Simulation summary

Within r²SCAN+rVV10, orthorhombic B3N2P [Amm2] (remark: doubtful) is found to have a reciprocal of the direction-averaged inverse hole effective mass of 0.469 mₑ.
Within PBE+D3(BJ), trigonal AuBSe2 [P3m1] (-4.5% equibiaxial strain in (0001), other strain components zero) (remark: doubtful) is found to have a mean Fermi speed of 10.54 10⁵ m/s.
Mg2ZnO3 [I4/mmm] (+0.8% uniaxial strain along [100]) was studied in SevenNet-0 (machine-learned potential), where its wavenumber of the lowest-lying optical phonon at the Brillouin zone centre (negative if imaginary) equals 150.4 cm⁻¹.
zinc-blende ZnS [F-43m] (-1% biaxial strain in the (111) plane) was studied in r2SCAN meta-GGA, where its lattice parameter along the a axis equals 5.362 angstrom, its D_calc equals 4.198 g/cm^3, its mean nearest-neighbor separation equals 2.320 angstrom, its minimum distance from Zn to its nearest neighbors equals 2.320 angstrom, its maximum first-shell bond length around zinc equals 2.328 angstrom and its perpendicular strain ε⊥ along the (111) normal equals 0.613 %. In the lab, unstrained ZnS (cubic, F-43m) shows a = 5.41 Å (300 K). In the lab, unstrained ZnS (sphalerite, F-43m) shows a density of 4 g/cm³ (298 K).